HF2⁻-induced Ge–Ge cleavage of GeH2(GeH3)-GeH3 in water (cluster model for Ge), 3 further explicit waters, etchant at 1 mol/L, direct path with no adduct; LC-ωPBE-D3(BJ)/SMD//B3LYP-D4 (remark: this method missed its lab check; a lower path may exist; ωB97M-V's barriers for Ge and SiGe are far above those from measured etch rates); free energy of activation ΔG_act (25 °C, max. rise from reactants or any prior minimum) 162.8 kJ/mol; base-10 logarithm of the per-bond Eyring rate in s⁻¹ at 25 °C and an etchant concentration of 1 mol L⁻¹ -15.7
Si–N bond rupture upon H3PO4 attack on the silicon nitride model compound Si(NHSiH3)3-NH2 in aqueous media, 3 further explicit waters, etchant at 1 mol/L, associative path; ωB97M-V/C-PCM//B3LYP-D4 (remark: this method missed its lab check; ωB97M-V's Si-N barriers are far below those from measured etch rates); free energy of activation ΔG_act (25 °C, max. rise from reactants or any prior minimum) 32.3 kJ/mol; base-10 logarithm of the per-bond Eyring rate in s⁻¹ at 25 °C and an etchant concentration of 1 mol L⁻¹ 7.1
HF-promoted aqueous-phase hydrolysis of the Si-O linkage in the Si(OH)F2-OSiH3 cluster representing SiO2, 3 further explicit waters, etchant at 1 mol/L, associative path; PBE0-D3(BJ)/SMD//B3LYP-D4 (remark: this method missed its lab check); free energy of activation ΔG_act (25 °C, max. rise from reactants or any prior minimum) 53.4 kJ/mol; base-10 logarithm of the per-bond Eyring rate in s⁻¹ at 25 °C and an etchant concentration of 1 mol L⁻¹ 3.4
Si–N bond cleavage by aqueous H2PO4⁻ in the silicon nitride cluster model Si(NHSiH3)2F-NHSiH3, 3 further explicit waters, etchant at 1 mol/L, associative path; ωB97M-V/SMD//B3LYP-D4 (remark: this method missed its lab check; ωB97M-V's Si-N barriers are far below those from measured etch rates); free energy of activation ΔG_act (25 °C, max. rise from reactants or any prior minimum) 36.6 kJ/mol; base-10 logarithm of the per-bond Eyring rate in s⁻¹ at 25 °C and an etchant concentration of 1 mol L⁻¹ 6.4; log k2 (Eyring, per bond, k2 in M⁻¹ s⁻¹, 25 °C, infinite dilution) 6.4